| Crystal | Case | Functional | Remark | Activation barrier (from the start of the path) [eV] | Transition-state energy (relative to the separated reactants) [eV] | Reverse barrier [eV] |
|---|---|---|---|---|---|---|
| otherwise Cl-terminated Si(001)-(2×1) | reaction BH3(g) → BH2* + H* (dissociative adsorption) at the two atoms of one dimer (bare Si and bare Si), lateral cell area of 2.36 nm² | HSE06-D3(BJ)//r2SCAN+rVV10 with a CCSD(T) cluster correction | r2SCAN+rVV10 missed its lab check on barriers; a higher saddle may lie on the way; the saddle covers only a later part of the step | -0.02 | -2.04 | 0.11 |